crystal; symmetry; system; functional; remark; result
cubic yttrium oxide; Ia-3; Al atom occupying an Y lattice site, charge +2, spin 1, on the Y site with 6 O at a mean 2.28 Å, about C2 symmetry, nucleus: Al with 4 O at 1.82 to 1.86 Å, part of the defect, 2.89 Å from the atom with the most spin; HSE06; the isotropic part lacks core polarization; "isotropic ²⁷Al HFCC -4.59 MHz; ²⁷Al anisotropic hyperfine constant b (A∥ = a + 2b) 0.19 MHz"
a-Ga-Zn-O (cation ratio Ga:Zn = 1:2); -; "O atom (bonded to 2 Ga and 1 Zn; 3.41 Å from the defect) at interstitial H (charge +1; as a hydroxyl; nearest metals Zn at 2.4 Å, Ga at 2.4 Å, Zn at 2.5 Å, Zn at 2.7 Å and Ga at 2.9 Å)"; HSE06 on r²SCAN geometries; "such values missed their lab check; a learned potential made the glass"; nuclear quadrupole coupling constant C_Q of ¹⁷O 5.80 MHz
HF + Si(OH)2(CH2OH)(OSiH3) → SiF(OH)2(CH2OH) + SiH3(OH) (in water); -; purely implicit solvation in pure water, undissociated molecules at 1 M; ωB97M-V/C-PCM//B3LYP-D4; checked against only a few measurements; Δ_rG(25 °C) -28.1 kJ/mol
hexagonal La2O3; P-3m1; N on O's site next to Si on La's site, charge +2, on the O site with 4 La at 2.37 to 2.45 Å, atom: O with 1 N at 1.54 Å and 5 La at 2.62 to 2.94 Å, 1.5 Å from the defect; r²SCAN ΔSCF; such values missed their lab check; "O 1s BE shift referenced to the same crystallographic site in the pristine host 2.36 eV; O 1s binding energy minus its site-averaged value in the defect-free lattice 2.10 eV; initial-state O 1s binding-energy shift with respect to the corresponding site in the pristine crystal 2.06 eV; final-state contribution to the O 1s core-level shift relative to the same site in the perfect crystal 0.30 eV"
reaction H2O2* + Cl* → OOH* + HCl* on the Co(0001) surface; -; -; harmonic transition-state theory on r²SCAN+rVV10//rev-vdW-DF2; "the same calculation in rev-vdW-DF2 missed its lab check on barriers; only an estimate, as no saddle converged; a reactant or product has no intact minimum"; "log10 of the site-normalized forward rate constant in s⁻¹ at unit coverages, 200 °C 0.6; log10 of the site-normalized forward rate constant in s⁻¹ at unit coverages, 300 °C 2.8; log10 of the site-normalized forward rate constant in s⁻¹ at unit coverages, 400 °C 4.3"
gas-phase conversion of Al(CH3)2Cl to Al(CH3S)(CH3)Cl via protonolysis by CH3SH with release of CH4; -; -; ωB97M-V//ωB97X-D3(BJ); -; "Eckart-barrier tunneling enhancement factor at the highest saddle point at 100 °C 2.7; Eckart-barrier tunneling enhancement factor at the highest saddle point at 200 °C 1.8; Eckart-barrier tunneling enhancement factor at the highest saddle point at 300 °C 1.5; Eckart-barrier tunneling enhancement factor at the highest saddle point at 400 °C 1.4"
molybdenite (molybdenum disulfide); P6_3/mmc; F atom occupying a S lattice site, total magnetic moment 0 μB for q = +1 and 1 μB for q = 0; HSE06; such energies were too low in their lab check; "vertical luminescence energy for conduction-band electron capture, initial defect charge +1 0.48 eV; Franck-Condon photoionization energy for electron release from charge 0 1.23 eV; vertical photoluminescence energy for hole capture at charge 0 0.11 eV; vertical optical ionization energy, hole to the valence band, initial charge state +1 0.85 eV"
hexagonal titanium disilicide; P6_222; (01-12)-oriented surface, C40 structure, 15.3 Å slab, relaxed in the 1×1 cell, cut between atomic planes 0.44 Å apart, with 1 Si per cell outermost on one side and 2 Si per cell on the other, on the side cut with 2 Si per cell outermost, for the Si atom 0.24 Å below the outermost atom; r2SCAN; r2SCAN probably overstates the clean faces' magnetism; "vertical shift from the bulk lattice site (positive towards the vacuum) 0.13 Å; displacement parallel to the surface from the ideal bulk site 0.40 Å; Bader charge -0.46 e; minimum Si-Si distance 2.463 Å"
rutile tin dioxide; P4_2/mnm; Tc atom occupying a Sn lattice site, total magnetic moment 1 μB for q = +2 and 2 μB for q = +1; HISS; such values missed their lab check; "Franck–Condon energy E_FC in final charge state +2, from the ground-state geometry of initial charge state +1 0.90 eV; Huang–Rhys factor in charge state +2, starting from the geometry of charge state +1 16; effective phonon energy at charge +2, +2/+1 configuration coordinate 48 meV; Franck–Condon energy E_FC in final charge state +1, from the ground-state geometry of initial charge state +2 0.89 eV; Huang–Rhys factor in charge state +1, starting from the geometry of charge state +2 16; effective phonon energy at charge +1, +2/+1 configuration coordinate 48 meV"
rutile TiO2; P42/mnm; Fe on Ti's site, net spin 4 μB at charge 0 and 5 μB at charge -1; HISS; "depends on the cell's size; this method missed its lab check"; "E(0/-1) - E_VBM 0.71 eV; E_CBM - E(0/-1) 3.44 eV"
amorphous In-Zn oxide (In:Zn = 2:1); -; O atom (bonded to 1 In and 2 Zn at 1.91 to 2.04 Å), defect-free, quenched sample 5; r²SCAN with semicore states; "such values missed their lab check; a learned potential made the glass"; nuclear quadrupole coupling constant C_Q of ¹⁷O 5.89 MHz
CHNH* → HCN* + H* on Al/Ru-terminated RuAl(110); -; -; harmonic transition-state theory on optB88-vdW//rev-vdW-DF2; the same calculation in rev-vdW-DF2 missed its lab check on barriers; "log10(k_1/s⁻¹), forward step, T = 200 °C 1.7; log10(k_1/s⁻¹), forward step, T = 300 °C 3.8; log10(k_1/s⁻¹), forward step, T = 400 °C 5.2; log10 k_b (s⁻¹ per site, unit coverages) at 300 °C -0.1"